Calculated properties

Sr3Si2As4 (space group C2/c), (11-1) surface, ending in SrAs over Sr / r²SCAN+rVV10 / E_surf: 0.89 J m-2
InGaZnO4, neutral O vacancy (on the site with bonds of Ga 1.89, Ga 1.89, Zn 2.00, Zn 2.34 Å), ordered crystalline, charge 0 / RPA+ on r²SCAN's orbitals (remark: this method missed its lab check) / formation energy with respect to 1/2 O2 in the gas phase: 4.87 eV